First-principles data

Task: estimate the r²SCAN+rVV10 result for MoWO5 (Pc) (remark: the magnetic order is undecided).
Answer: largest atomic moment 0.23 μB, magnetisation 0.01 T, size of the spin polarisation at Fermi level 17 % and lead of parallel spins over the best other order -3 meV per magnetic atom

Task: estimate the r2SCAN result for NbCa6O8 (Fm-3m).
Answer: largest atomic moment 0.43 μB, magnetisation 0.00 T and lead of parallel spins over the best other order -1 meV per magnetic atom

Task: estimate the r²SCAN+U+rVV10 result for MoF5 (molybdenum pentafluoride) (C2/m).
Answer: largest atomic moment 0.50 μB, magnetisation 0.00 T and lead of parallel spins over the best other order -19 meV per magnetic atom

Q: What does r²SCAN+U+rVV10 give for NiBiY2O6 (Fmmm)?
A: The largest atomic moment is 1.57 μB, the magnetisation is 0.00 T, the size of the spin polarisation at Fermi level is 0.00 % and the lead of parallel spins over the best other order is -40 meV per magnetic atom.

Task: estimate the r²SCAN+U result for Cr2GeO5 (Cmcm).
Answer: largest atomic moment 2.37 μB, magnetisation 0.00 T and lead of parallel spins over the best other order -16 meV per magnetic atom

Q: What does r2SCAN give for Pt7Pd6Fe5 (Pmm2)?
A: The largest atomic moment is 3.44 μB, the magnetisation is 0.92 T, the size of the spin polarisation at Fermi level is 48 % and the lead of parallel spins over the best other order is 32.2 meV per magnetic atom.

Q: What does r²SCAN+rVV10 give for Bi3RhMn (Cmmm)?
A: The largest atomic moment is 4.20 μB, the magnetisation is 0.00 T, the size of the spin polarisation at Fermi level is 0.00 % and the lead of parallel spins over the best other order is -25 meV per magnetic atom.

Task: estimate the r2SCAN result for WTi2CoN5 (Cmc2_1).
Answer: largest atomic moment 1.75 μB, magnetisation 0.00 T and lead of parallel spins over the best other order -19 meV per magnetic atom

Q: What does r²SCAN+U give for FeVB2O6 (P2/c)?
A: The largest atomic moment is 4.05 μB, the magnetisation is 0.00 T and the lead of parallel spins over the best other order is -59 meV per magnetic atom.

Q: What does r²SCAN+U give for TiFe3O6 (Pna2_1)?
A: The largest atomic moment is 3.92 μB, the magnetisation is 0.00 T and the lead of parallel spins over the best other order is -133 meV per magnetic atom.

Q: What does r²SCAN+rVV10 give for CoNiMgCuSe4 (P2_1/m)?
A: The largest atomic moment is 0.80 μB, the magnetisation is 0.00 T and the size of the spin polarisation at Fermi level is 0.00 %.

Q: What does r²SCAN+U+rVV10 give for SnMnZn2O6 (C2) (remark: the magnetic order is undecided)?
A: The largest atomic moment is 2.64 μB, the magnetisation is 0.08 T and the lead of parallel spins over the best other order is -1 meV per magnetic atom.

Q: What does r²SCAN+U give for AlV3O6 (Ia-3)?
A: The largest atomic moment is 1.52 μB, the magnetisation is 0.00 T and the lead of parallel spins over the best other order is -18 meV per magnetic atom.

Task: estimate the r2SCAN result for CrGe4 (Cmmm).
Answer: largest atomic moment 2.17 μB, magnetisation 0.00 T, size of the spin polarisation at Fermi level 0.00 % and lead of parallel spins over the best other order -18 meV per magnetic atom

Q: What does r2SCAN give for MoCrAl4 (Pmmm)?
A: The largest atomic moment is 3.05 μB, the magnetisation is 0.00 T and the size of the spin polarisation at Fermi level is 0.00 %.

Q: What does r²SCAN+U give for SrCuCrF6 (P-1) (remark: the magnetic order is undecided)?
A: The largest atomic moment is 2.39 μB, the magnetisation is 0.26 T and the lead of parallel spins over the best other order is 0.0 meV per magnetic atom.

Task: estimate the r2SCAN result for MnFeHfN3 (Cmc21).
Answer: largest atomic moment 3.53 μB, magnetisation 0.00 T and lead of parallel spins over the best other order -526 meV per magnetic atom

Q: What does r2SCAN give for VLa2N3 (Immm)?
A: The largest atomic moment is 0.44 μB, the magnetisation is 0.00 T, the size of the spin polarisation at Fermi level is 0.00 % and the lead of parallel spins over the best other order is -28 meV per magnetic atom.

Q: What does r2SCAN give for Al2VLa (R-3m)?
A: The largest atomic moment is 2.52 μB, the magnetisation is 0.00 T, the size of the spin polarisation at Fermi level is 0.00 % and the lead of parallel spins over the best other order is -280 meV per magnetic atom.

Task: estimate the r²SCAN+rVV10 result for Al3YS6 (R-3m) (remark: the magnetic order is undecided).
Answer: largest atomic moment 0.15 μB, magnetisation 0.03 T, size of the spin polarisation at Fermi level 26 % and lead of parallel spins over the best other order 1 meV per magnetic atom

Q: What does r2SCAN give for YMnCoSi2 (P4/nmm)?
A: The largest atomic moment is 3.25 μB, the magnetisation is 0.00 T, the size of the spin polarisation at Fermi level is 0.00 % and the lead of parallel spins over the best other order is -18 meV per magnetic atom.

Task: estimate the r2SCAN result for IrCo19Y4 (Imm2).
Answer: largest atomic moment 1.89 μB, magnetisation 1.08 T, size of the spin polarisation at Fermi level 65 % and lead of parallel spins over the best other order 79 meV per magnetic atom

Q: What does r2SCAN give for Al4Ir2Mn (R-3m)?
A: The largest atomic moment is 3.51 μB, the magnetisation is 0.37 T, the size of the spin polarisation at Fermi level is 29 % and the lead of parallel spins over the best other order is 10 meV per magnetic atom.

Task: estimate the r2SCAN result for Mn2Rh3O8H (P2_1/m).
Answer: largest atomic moment 2.93 μB, magnetisation 0.00 T, size of the spin polarisation at Fermi level 0.00 % and lead of parallel spins over the best other order -141 meV per magnetic atom

Q: What does r2SCAN give for Au4MnSc (P4/mmm)?
A: The largest atomic moment is 4.21 μB, the magnetisation is 0.00 T, the size of the spin polarisation at Fermi level is 0.00 % and the lead of parallel spins over the best other order is -13 meV per magnetic atom.

Task: estimate the r²SCAN+U result for Na2MnS2O8 (C2/c).
Answer: largest atomic moment 4.28 μB, magnetisation 0.00 T and lead of parallel spins over the best other order -3 meV per magnetic atom

Q: What does r²SCAN+rVV10 give for CoHfS3 (C2/m)?
A: The largest atomic moment is 2.25 μB, the magnetisation is 0.00 T and the lead of parallel spins over the best other order is -63 meV per magnetic atom.

Task: estimate the r2SCAN result for VGd (Cmcm).
Answer: largest atomic moment 7.60 μB, magnetisation 1.92 T and size of the spin polarisation at Fermi level 14 %

Task: estimate the r²SCAN+U result for HfNi2BaO6 (Pmma) (remark: the magnetic order is undecided).
Answer: largest atomic moment 1.38 μB, magnetisation 0.19 T, size of the spin polarisation at Fermi level 100 % and lead of parallel spins over the best other order 0.0 meV per magnetic atom

Task: estimate the r2SCAN result for Ni9Ba (P-3) (remark: the magnetic order is undecided).
Answer: largest atomic moment 0.82 μB, magnetisation 0.49 T, size of the spin polarisation at Fermi level 71 % and lead of parallel spins over the best other order 0.0 meV per magnetic atom

Task: estimate the r²SCAN+rVV10 result for Ni2CoZrP (I4/mmm).
Answer: largest atomic moment 1.83 μB, magnetisation 0.00 T, size of the spin polarisation at Fermi level 0.00 % and lead of parallel spins over the best other order -17 meV per magnetic atom

Task: estimate the r2SCAN result for MnGeO4 (I4_1md).
Answer: largest atomic moment 2.44 μB, magnetisation 0.00 T and lead of parallel spins over the best other order -26 meV per magnetic atom